First-principles data

[HSE06 hybrid DFT] an O dangling bond (backed by one Si) near the interface of SiO2 on Si(111) (model 2), 0.7 Å into the amorphous SiO2 from interface 2 (remark: one site in one model; this method missed its lab check): transition level above valence band of Si (0/-1) = 0.25 eV, transition level below conduction band of Si (0/-1) = 0.87 eV, transition level above valence band of amorphous SiO2 (0/-1) = 3.86 eV, transition level below conduction band of amorphous SiO2 (0/-1) = 3.61 eV